First-principles data

| Compound | Space group | System | Functional | Remark | Result |
|---|---|---|---|---|---|
| m-hafnium oxide | - | La replacing Hf neighboring Sc replacing Hf, charge -1, spin 1/2, about C1 symmetry, nucleus: O with 3 Hf at 2.04 to 2.13 Å, 4.88 Å from the atom with the most spin | hybrid DFT (HSE06) | this charge is never the stable one | Fermi contact hyperfine coupling a_iso of ¹⁷O -3.21 MHz; ¹⁷O dipolar hyperfine coupling T (A∥ = a_iso + 2T) -2.84 MHz; ¹⁷O C_Q 0.74 MHz; electric field gradient asymmetry parameter 0.79; spin density integrated over the atom's Voronoi cell 0.015 electrons; integrated p spin density inside the atomic PAW sphere 0.013 electrons |
| β-Ga2O3 | C2/m | Ca on Ga's site next to N on O's site, charge +3, spin 1/2, on the O site with 3 Ga at a mean 1.91 Å and the Ga site with 6 O at a mean 2.00 Å, about C1 symmetry, nucleus: O with 1 N at 1.36 Å and 2 Ga at 2.02 to 2.15 Å, 1.36 Å from the atom with the most spin | r²SCAN on HSE06 geometries | in a test radical the isotropic part was over 25% off the all-electron value | Fermi contact hyperfine coupling a_iso of ¹⁷O -25.8 MHz; ¹⁷O dipolar hyperfine coupling T (A∥ = a_iso + 2T) -22.7 MHz |
| HfZrO4 | Pc | Mn on Hf's site, polar orthorhombic phase, Hf and Zr in alternate (001) planes, charge +1, spin 2, about C1 symmetry, nucleus: O with 1 Mn at 1.88 Å, 1 Hf at 2.14 Å and 2 Zr at 2.15 to 2.33 Å, 1.88 Å from the atom with the most spin | DD-PBE0 on HSE06 geometries | a state with opposed spins is lower; the ground state is unsure | Fermi contact hyperfine coupling a_iso of ¹⁷O 1.11 MHz; ¹⁷O dipolar hyperfine coupling T (A∥ = a_iso + 2T) 2.79 MHz; ¹⁷O C_Q -3.73 MHz; spin density integrated over the atom's Voronoi cell -0.025 electrons |
| MgO | Fm-3m | Hf on Mg's site, charge +1, spin 1/2, about D4h symmetry, nucleus: O with 1 Hf at 2.08 Å and 5 Mg at 2.14 to 2.17 Å, 2.08 Å from the atom with the most spin, mean of 2 alike | DD-PBE0 on HSE06 geometries | - | Fermi contact hyperfine coupling a_iso of ¹⁷O 1.80 MHz; ¹⁷O dipolar hyperfine coupling T (A∥ = a_iso + 2T) -0.74 MHz; ¹⁷O C_Q 0.76 MHz; spin density integrated over the atom's Voronoi cell 0.005 electrons |